Simulation summary

| Crystal | Theory | Remark | W_sep [J m⁻²] |
|---|---|---|---|
| symmetrical tilt grain boundary (33-65)[1-100] in hcp ruthenium | PBEsol | not checked against measurements; the work of separation may be too high; may not be converged | 5.50 |